First-principles data

NiIr2Zn2Ge2 (nickel iridium zinc germanide) (P4/mmm), (001) face, slab: large / r²SCAN / adsorption energy of H by r2SCAN -0.63 eV / adsorption energy of CO by r2SCAN -0.76 eV / adsorption energy of H less that of CO by r2SCAN 0.13 eV
Ti3Sc2B2C4(10-10) slab (P63/mmc) / r²SCAN / work function 3.7 eV
Na2CdSnTe4 (I-4) / r2SCAN+rVV10 / net magnetic moment 0.0 μB/atom
brannerite-type magnesium metavanadate / r2SCAN+U / shear modulus 40 GPa / Young's modulus 97 GPa
Sn11AgPd11ScLa12 (Amm2) / r²SCAN / volume 24 Å³/atom
B2AsP (Pna21), H in an interstitial position (H_i) / the study of a defect (r2SCAN+rVV10, against HSE06's band edges) / defect's formation energy in mid-gap, under the growth that favours it 2.81 eV
PbBiVO5 (lead bismuth vanadium oxide) (C2/m) / the study of doping limits (r2SCAN, against HSE06's band edges) / p-type doping limit above the valence-band top 1.65 eV
Ba3MoN4 (barium molybdenum nitride) (Pbca) / HSE / calculated band gap 2.8 eV
dysprosium(III) sulfide (Pnma) / r²SCAN / formation energy -2.4 eV/atom
WScBaNaO6 (F-43m) / HSE / calculated band gap 3.8 eV
Ca3Au (Pnma) / r²SCAN / shear modulus 11 GPa / Young's modulus 28 GPa
PdThSiO (P4/nmm) / GGA-PBEsol / shear modulus 58 GPa / Young's modulus 153 GPa